GaBP₂ in R3m, No. 160 by DFT (PBEsol) (remark: doubtful) -> average high-frequency dielectric constant 10.67, isotropically averaged refractive index n(λ → ∞) 3.267
ordered SnSe₀.₈Te₀.₂ in Immm, No. 71 by rev-vdW-DF2 -> theoretical band gap 0.00 eV [measured: SnSe0.8Te0.2 (alloy, Pnma): optical gap 0.6 eV (298 K, Te content approximately 20%, near solubility limit)]